Simulation summary

Calculations on the gas-phase electron-impact dissociative ionization e + RuH(CO) → Ru(CO)⁺ + H + 2e with CCSD(T)//ωB97X-D3(BJ) (remark: not checked against measurements) yield a thermochemical threshold energy at 0 K of 10.41 eV.
Calculations on the etch step (*N)2(*NH)Si(NH2) + HCl(g) → (*N)2(*NH)SiCl + NH3(g) (HCl replacing NH2) on a-Si₃N₄ with 4.3 NH₂/nm² and 4.3 NH/nm² (Si site with initial Si-N bond lengths of 1.71, 1.71, 1.81 and 1.85 Å, cleavage of the 1.71 Å bond, 1.16 nm² surface cell) with r²SCAN+rVV10 (remark: one patch of a glass that a learned potential made; one site of one small amorphous model; the surface is metastable, as it has a lower form) yield a highest occupied level of the slab (before the step, relative to vacuum) of -4.52 eV and a lowest unoccupied level of the slab (before the step, relative to vacuum) of -0.78 eV.
Calculations on TiCl₄ adsorbed on Cl-terminated Ge(100)-(2×1) with one Cl per dimer atom (not dissociated, surface concentration 0.78E14 cm-2) with r²SCAN+rVV10 (remark: not checked against measurements) yield an adsorption energy (negative if bound) of -0.30 eV.
Calculations on a Ga atom (bonded to 5 O; to 4 O without the defect; 2.91 Å from the defect) at interstitial H (charge -1; as a hydroxyl; nearest metals In at 2.6 Å, In at 2.7 Å, Ga at 2.9 Å, Ga at 3.0 Å and Ga at 3.2 Å) in amorphous In-Ga mixed oxide with a molar In-to-Ga ratio of 1:2 with r2SCAN (remark: not checked against measurements; a learned potential made the glass; metals trap two of the electrons, and in HSE06 such forms are almost never as stable as charge +1; includes a lasting rearrangement of the glass; without the cell's charged background, about 0.2 eV higher per unit of positive charge; with the core hole its sign may differ) yield an initial-state Ga 1s binding-energy shift (relative to its element's mean in the defect-free film) of -0.25 eV and an initial-state Ga 1s binding-energy shift (relative to the same atom without the defect) of -0.17 eV.
With scalar-relativistic r²SCAN, we obtain for an isolated system of one neutral iron atom and one neutral yttrium atom (lowest-energy state found, μ > 0 for Y(δ+) polarity) a dipole moment (1.2 Å apart) of 3.06 D, a dipole moment (1.3 Å apart) of 3.18 D, a dipole moment (1.4 Å apart) of 3.14 D, a dipole moment (1.5 Å apart) of 3.03 D, a dipole moment (1.6 Å apart) of 2.96 D and a dipole moment (1.8 Å apart) of 1.97 D.
Calculations on hydrogen interstitial defect in amorphous In-Ga-Zn oxide of metal composition In:Ga:Zn = 4:2:3 with DD-PBE0 (remark: a learned potential made the glass; not checked against measurements; some of its traps are shallow in r2SCAN, and may ionise in a larger cell) yield a standard deviation over sites of the transition level (+1/-1) of 0.22 eV and a standard deviation over sites of the transition level (+1/-1, after any downhill hop at each charge) of 0.21 eV.
Calculations on an O atom (of a hydroxyl; neighbours Zn at 2.00 Å (which has 5 O), Ga at 2.05 Å (6 O), In at 2.25 Å (6 O); H at 0.975 Å; 0.97 Å from the defect) at interstitial H (charge -1; as a hydroxyl; nearest metals Zn at 2.5 Å, Ga at 2.8 Å, In at 2.9 Å, Zn at 3.0 Å and Ga at 3.1 Å) in a-InGaZnO₄ model prepared by cooling at 270 K/ps with r²SCAN ΔSCF (remark: a learned potential made the glass; metals trap two of the electrons, and in HSE06 such forms are almost never as stable as charge +1; includes a lasting rearrangement of the glass; without the cell's charged background, about 0.2 eV higher per unit of positive charge) yield a core-level O 1s binding-energy shift (relative to its element's mean in the defect-free film) of 1.53 eV.
With r2SCAN, we obtain for an O atom (bonded to 3 Ga; 2.68 Å from the defect) at interstitial H (charge -1; as a hydroxyl; nearest metals Ga at 2.4 Å, Ga at 2.5 Å, Ga at 2.5 Å, Ga at 2.6 Å and Ga at 2.7 Å) in Ga₂O₃ with an amorphous structure (remark: such values missed their lab check; a learned potential made the glass; metals trap two of the electrons, and in HSE06 such forms are almost never as stable as charge +1; includes a lasting rearrangement of the glass) a quadrupole coupling C_Q of ¹⁷O of 5.41 MHz and a field-gradient asymmetry η of 0.76.